{"formula": "RaBi2O6", "sg": "P-31m", "xc": "r2SCAN meta-GGA", "shortest Bi–O bond length [Å]": 2.12, "shortest Ra–O bond length [Å]": 2.81}
{"formula": "KLiHfCl6", "sg": "P-31c", "xc": "r²SCAN+rVV10", "shortest Hf–Cl bond length [Å]": 2.45, "shortest Li–Cl bond length [Å]": 2.55, "shortest K–Cl bond length [Å]": 3.07}
{"formula": "SrRh2Si", "sg": "Pmmn", "xc": "r2SCAN meta-GGA", "shortest Rh–Si bond length [Å]": 2.41, "shortest Sr–Rh bond length [Å]": 3.05}
{"formula": "TiFePt6", "sg": "P4/mmm", "xc": "r2SCAN meta-GGA", "nearest-neighbour Pt–Pt distance [Å]": 2.75, "shortest Ti–Pt bond length [Å]": 2.75, "shortest Fe–Pt bond length [Å]": 2.76}
{"formula": "InGeTaO6", "sg": "P-31c", "xc": "r2SCAN meta-GGA", "shortest Ge–O bond length [Å]": 1.90, "shortest Ta–O bond length [Å]": 1.98, "shortest In–O bond length [Å]": 2.20}
{"formula": "ordered Ta2.5Nb2.5Si3", "sg": "Cm", "xc": "r2SCAN meta-GGA", "nearest-neighbour Si–Si distance [Å]": 2.55, "nearest-neighbour Ta–Ta distance [Å]": 2.55, "shortest Nb–Si bond length [Å]": 2.64, "shortest Ta–Si bond length [Å]": 2.65}
{"formula": "Tl2Mn2TiSe4", "sg": "C2/m", "xc": "r2SCAN meta-GGA", "shortest Mn–Se bond length [Å]": 2.45, "shortest Ti–Se bond length [Å]": 2.72, "shortest Tl–Se bond length [Å]": 3.36}
{"formula": "Ba2GeSe5", "sg": "P21/c", "xc": "r²SCAN+rVV10", "shortest Ge–Se bond length [Å]": 2.35, "nearest-neighbour Se–Se distance [Å]": 2.38, "shortest Ba–Se bond length [Å]": 3.23}
{"formula": "Hf4PdGa3", "sg": "Pmm2", "xc": "r2SCAN meta-GGA", "nearest-neighbour Ga–Ga distance [Å]": 2.52, "shortest Pd–Ga bond length [Å]": 2.61, "shortest Hf–Pd bond length [Å]": 2.74, "shortest Hf–Ga bond length [Å]": 2.75}
{"formula": "LaY4As5", "sg": "C2/m", "xc": "r²SCAN+rVV10", "shortest Y–As bond length [Å]": 2.89, "shortest La–As bond length [Å]": 3.00}
{"formula": "BaPdPt2In4", "sg": "R-3m", "xc": "r2SCAN meta-GGA", "shortest Pt–In bond length [Å]": 2.79, "shortest Pd–In bond length [Å]": 2.83, "shortest Ba–In bond length [Å]": 3.52}
{"formula": "AgSeH", "sg": "Ama2", "xc": "r2SCAN meta-GGA", "shortest H–Se bond length [Å]": 1.47, "shortest Ag–Se bond length [Å]": 2.66}
{"formula": "Cs2KLuF6", "sg": "I4/m", "xc": "r2SCAN meta-GGA", "shortest Lu–F bond length [Å]": 2.13, "shortest K–F bond length [Å]": 2.57, "shortest Cs–F bond length [Å]": 3.16}
{"formula": "Co3NiSb12", "sg": "R-3", "xc": "r2SCAN meta-GGA", "shortest Co–Sb bond length [Å]": 2.52, "shortest Ni–Sb bond length [Å]": 2.57}
{"formula": "Sc4SnC2As", "sg": "P-6m2", "xc": "r2SCAN meta-GGA", "shortest Sc–C bond length [Å]": 2.29, "shortest Sc–As bond length [Å]": 2.81, "shortest Sc–Sn bond length [Å]": 3.17}
{"formula": "CsCdAsSe3", "sg": "P21/c", "xc": "r²SCAN+rVV10", "shortest As–Se bond length [Å]": 2.37, "shortest Cd–Se bond length [Å]": 2.63, "shortest Cs–Se bond length [Å]": 3.60}
{"formula": "NiAuSe4", "sg": "P2/m", "xc": "r2SCAN meta-GGA", "nearest-neighbour Se–Se distance [Å]": 2.37, "shortest Ni–Se bond length [Å]": 2.46, "shortest Au–Se bond length [Å]": 2.50}
{"formula": "Rb3La3PuO8", "sg": "R-3m", "xc": "r2SCAN meta-GGA", "shortest Pu–O bond length [Å]": 2.26, "shortest La–O bond length [Å]": 2.43, "shortest Rb–O bond length [Å]": 3.00}
{"formula": "ZnBeSe2", "sg": "Pmn21", "xc": "r2SCAN meta-GGA", "shortest Be–Se bond length [Å]": 2.22, "shortest Zn–Se bond length [Å]": 2.42}
{"formula": "K2UI8", "sg": "C2/m", "xc": "r²SCAN+rVV10", "nearest-neighbour I–I distance [Å]": 2.82, "shortest U–I bond length [Å]": 2.99, "shortest K–I bond length [Å]": 3.40}
{"formula": "Ac6SbO12", "sg": "R-3", "xc": "r2SCAN meta-GGA", "shortest Sb–O bond length [Å]": 2.04, "shortest Ac–O bond length [Å]": 2.43}
{"formula": "TiTa2Nb2B6", "sg": "Cmmm", "xc": "r2SCAN meta-GGA", "nearest-neighbour B–B distance [Å]": 1.74, "shortest Ta–B bond length [Å]": 2.36, "shortest Nb–B bond length [Å]": 2.39, "shortest Ti–B bond length [Å]": 2.43}
{"formula": "Ca5VN5", "sg": "Pbcm", "xc": "r2SCAN meta-GGA", "shortest V–N bond length [Å]": 1.80, "shortest Ca–N bond length [Å]": 2.35}
{"formula": "V6O7F5", "sg": "P1", "xc": "r²SCAN+U", "shortest V–O bond length [Å]": 1.84, "shortest V–F bond length [Å]": 1.94}